First-principles data

compound & system & theory & remark & core-level Hf 4f7/2 binding energy (from the vacuum level of the adsorbate-free surface, calibrated to one measured line) [eV] \\
\hline
bare monoclinic HfO2(001) & surface Hf atom (bonded to 6 O, and to Cl of the adsorbate; 1.0 Å below the adsorbate-free surface's top heavy atom) beside reacted Si2Cl6 (split into Cl4Si2 (on O) and 2 × Cl (on Hf)), coverage 0.95 per nm² & HSE06 ΔSCF on r2SCAN+rVV10 geometries & its lab check passed, but had no case like this; the surface is metastable, as it has a lower form; its calibration, in a metal, may not carry over; other products may be lower; less sure for a transition metal in a compound & 22.24 \\
dried amorphous SiO2, with strained, exposed Si and 1.4 free OH per nm² & Hf atom (bonded to 10 C and 2 Cl, and to O of the surface) of intact adsorbed HfCp2Cl2, coverage 0.69 per nm² & r2SCAN ΔSCF on r2SCAN+rVV10 geometries & its lab check passed, but had no case like this; one small patch, and a learned potential made the glass; the surface is metastable, as it has a lower form; its calibration, in a metal, may not carry over; less sure for a transition metal in a compound & 23.08 \\
AlN(10-10), with one F on each top Al and one H on each top N & Hf atom (bonded to 4 N, and to 2 F of the surface) of intact adsorbed Hf(NMe2)4, surface coverage 1.08 nm⁻² & PBEsol ΔSCF on r2SCAN+rVV10 geometries & its lab check passed, but had no case like this; its calibration, in a metal, may not carry over; less sure for a transition metal in a compound & 21.22 \\